First-principles data

At the r2SCAN meta-GGA level, Cl on S's site at the perfect screw dislocation in ZnS in F-43m (Burgers vector 1/2⟨110⟩, line along ⟨110⟩, core structure: shuffle set, in the middle of a six-membered ring, one defect per 15.2 Å of line) (remark: this method missed its lab check in Si; the core shifts or is rebuilt, so it depends on the defects' spacing) shows a defect–dislocation interaction energy at defect charge q = +1, with attraction counted as positive of 0.60 eV.
At the r2SCAN meta-GGA level, a Ga atom (neighbours O at 1.84, 1.89, 1.89, 1.93 and 2.23 Å; nearest metal Ga at 2.86 Å; 3.77 Å from the defect) at an O vacancy (charge +2; the missing O was bonded to 3 Ga; nearest metals Ga at 2.1 Å, Ga at 2.6 Å, Ga at 2.7 Å, Ga at 2.9 Å and Ga at 3.8 Å) in amorphous oxide of Ga and Zn in the atomic ratio 5:1 (remark: such values missed their lab check; a learned potential made the glass; includes a lasting rearrangement of the glass) shows a ⁷¹Ga QCC (C_Q) of -14.8 MHz and an asymmetry parameter η of the electric field gradient tensor of 0.70.
According to PBEsol (partly with r2SCAN force constants) + T-matrix and Boltzmann transport, V on In's site in ZnInGaO4 in R3m (ordered model, charge +2, no free-carrier scattering, 1e20 defects/cm³) (remark: the same calculation in r2SCAN missed its lab check on dopants that give free carriers; the defect's scattering is probably a little low; the change in the bonds probably reaches beyond the atoms calculated; the real, disordered material conducts heat much less well) has a ⟨τph-def⁻¹⟩ at 1 THz of 1.3 ns⁻¹ and a ⟨τph-def⁻¹⟩ at 1.5 THz of 7.2 ns⁻¹.
At the r2SCAN meta-GGA level, an In atom (bonded to 5 O; 2.76 Å from the defect) at an O vacancy holding two H (charge 0; as two H on metals; the missing O was bonded to 4 In; nearest metals In at 1.9 Å, In at 2.1 Å, In at 2.4 Å, In at 2.6 Å and In at 3.4 Å) in amorphous oxide of In and Zn in the atomic ratio 2:1 (remark: such values missed their lab check, which had only other elements; a learned potential made the glass) shows a ¹¹⁵In quadrupolar coupling constant C_Q of -198 MHz and an asymmetry parameter η of the electric field gradient tensor of 0.38.
At the r2SCAN+rVV10 on r2SCAN geometries level, an extra Ir atom in amorphous TiSi2O6 (charge +3, Fermi level at mid-gap, mean over cells' lowest sites) (remark: not checked against measurements; a learned potential made the glass; the glass settled further in some cells) shows an incorporation energy with respect to bulk Ir of 4.65 eV and a solution energy referenced to the isolated Ir atom of -2.92 eV.
At the HSE06 hybrid DFT level, interstitial H near the interface of amorphous SiO2 on β-Ga2O3(-201) (1.6 Å into the amorphous SiO2 from interface 2, bonded to 1 O at charge +1, bonded to 1 Ga at charge -1) (remark: one site in one model; the H stays a proton, with its electrons on the stack's own atoms; not converged with the cell's size; its depth differs with its charge; this method missed its lab check) shows a Hubbard U of the defect level, U_eff, with q = 0 as the middle charge state of -3.81 eV.
According to HSE06-D3(BJ)//r2SCAN+rVV10, a neutral S atom on Sb's site in clean InSb(110) (1.80 nm² cell) (remark: r2SCAN+rVV10 missed its lab check; its electronic state is in doubt) has a surface segregation energy from the 6th atomic layer, negative if favorable of -0.78 eV, a total-energy difference E_2nd layer − E_6th layer of -0.28 eV, a ΔE_seg from layer 6 to layer 3, negative when the atom prefers layer 3 of 0.00 eV and an energy change on moving the atom from the sixth to the fourth layer of -0.05 eV.
At the r2SCAN meta-GGA level, a defect pair of S incorporated on the O sublattice and Cu incorporated on the Zn sublattice in wurtzite zinc monoxide in P6_3mc (charge +2, C1 symmetry, local vibrational mode: the 2nd highest of 3 found about its light atoms, in a phonon gap) shows a mode kinetic energy fraction on the defect S of 0.68, a fraction of the mode's kinetic energy on a Zn atom 2.36 Å from the defect's S atom of 0.06, a fractional contribution to the kinetic energy of the mode from one oxygen atom located 1.66 Å from the defect sulfur of 0.06, a fraction of the mode's kinetic energy on a Zn atom 2.38 Å from the defect's S atom of 0.04, a fraction of the mode's kinetic energy on a nearby Zn atom (larger contribution of 2 such atoms) of 0.03 and a normalised kinetic energy distribution (KED) weight of the Zn atom contributing less to the mode out of 2 nearby of 0.02.
At the TASK level, H_i near the SiO2/Si0.5Ge0.5(001) interface, Si0.5Ge0.5 strained to Si (0.9 Å deep in the amorphous SiO2 measured from interface #2, number of bonds: 1 to O for charge +1 e, 1 to Si for charge -1 e) (remark: one site in one model; one charge is only metastable; its rebonding leaves an atom further out short of a bond; the same calculation in HSE06 missed its lab check) shows a +1/0 CTL relative to the Si0.5Ge0.5 VBM of -0.23 eV.
According to transition-state theory on RPBE with r2SCAN+rVV10's prefactor, a single Mg adatom at a close-packed step of Pt(100) (remark: the same calculation in r2SCAN+rVV10 missed its lab check on barriers) has a hop-over (roll-over) step-descent rate per path at 25 °C of 0.057 s⁻¹, a hop-over (roll-over) step-descent rate per path at 100 °C of 37 s⁻¹, a hop-over (roll-over) step-descent rate per path at 250 °C of 59000 s⁻¹ and a hop-over (roll-over) step-descent rate per path at 400 °C of 3.6e+06 s⁻¹.
According to optB88-vdW//rev-vdW-DF2, the dissociation of adsorbed CNH2 into adsorbed CNH and H on the Al/Ru-terminated RuAl(110) surface (remark: the same calculation in rev-vdW-DF2 missed its lab check) has an activation energy from the adsorbed reactant of 1.37 eV.
According to LAK on r2SCAN geometries, an O atom (bonded to 3 Ga at 1.88 to 1.96 Å) in amorphous indium gallium zinc oxide with an atomic ratio of In:Ga:Zn = 3:2:1 (non-defective cell, melt-quench realization 6) (remark: such values missed their lab check; a learned potential made the glass) has a nuclear quadrupole coupling constant C_Q of ¹⁷O of 5.83 MHz.